DFT-PBEsol predicts that W self-diffusion in bulk W (remark: the same calculation in r2SCAN missed its lab check) has a migration barrier of the W vacancy of 1.76 eV.